Calculated properties

1. rhombohedral Y2C(0001)/cubic PbF2(111): r2SCAN+rVV10 (remark: this method failed a lab check: work of separation) work of separation (WoS) 2.98 J/m^2